DFT results

With r²SCAN, we obtain for an In atom (bonded to 4 O; to 5 O without the defect; 2.30 Å from the defect) at an O vacancy (charge +2; the missing O was bonded to 3 In; nearest metals In at 2.1 Å, In at 2.3 Å, In at 2.5 Å, In at 2.9 Å and In at 3.4 Å) in amorphous indium gallium zinc oxide with an atomic ratio of In:Ga:Zn = 10:1:1 (remark: not checked against measurements; a learned potential made the glass; without the cell's charged background, about 0.2 eV higher per unit of positive charge; with the core hole its sign may differ) a ΔEB(In 1s, initial state) with respect to the pristine-film In average of 0.56 eV and an initial-state In 1s core-level binding energy shift relative to the same atom in the defect-free structure of 0.31 eV.
With r²SCAN, we obtain for an In atom (bonded to 5 O and 1 H; to 5 O without the defect; 1.93 Å from the defect) at interstitial H (charge -1; as H on metal; nearest metals Zn at 1.6 Å, In at 1.9 Å, Zn at 2.6 Å, Ga at 3.0 Å and In at 3.3 Å) in amorphous InGaZnO4 (remark: not checked against measurements; a learned potential made the glass; usually not the lowest form at this charge; without the cell's charged background, about 0.2 eV higher per unit of positive charge; with the core hole its sign may differ) a ΔEB(In 1s, initial state) with respect to the pristine-film In average of 0.06 eV and an initial-state In 1s core-level binding energy shift relative to the same atom in the defect-free structure of 0.33 eV.
Calculations on an In atom (bonded to 6 O; 3.99 Å from the defect) at interstitial H (charge -1; as a hydroxyl; nearest metals In at 2.6 Å, In at 2.7 Å, In at 2.8 Å, In at 2.9 Å and In at 3.0 Å) in amorphous In2O3 with r²SCAN (remark: not checked against measurements; a learned potential made the glass; metals trap two of the electrons, and in HSE06 such forms are almost never as stable as charge +1; includes a lasting rearrangement of the glass; without the cell's charged background, about 0.2 eV higher per unit of positive charge; with the core hole its sign may differ) yield a ΔEB(In 1s, initial state) with respect to the pristine-film In average of -0.16 eV and an initial-state In 1s core-level binding energy shift relative to the same atom in the defect-free structure of -0.44 eV.
With r²SCAN, we obtain for an In atom (bonded to 5 O; to 6 O without the defect; 2.52 Å from the defect) at an O vacancy (charge +2; the missing O was bonded to 2 In and 1 Ga; nearest metals Ga at 2.5 Å, In at 2.5 Å, In at 2.6 Å, Ga at 2.7 Å and In at 3.4 Å) in In-Ga-O in the amorphous phase (In:Ga at. ratio 1:1) (remark: not checked against measurements; a learned potential made the glass; without the cell's charged background, about 0.2 eV higher per unit of positive charge; with the core hole its sign may differ) a ΔEB(In 1s, initial state) with respect to the pristine-film In average of 0.42 eV and an initial-state In 1s core-level binding energy shift relative to the same atom in the defect-free structure of 0.23 eV.